Calculated properties

NiMnSrGe2 in I-4m2, tetragonal / r2SCAN meta-GGA / net magnetic moment μ 0.68 μB/atom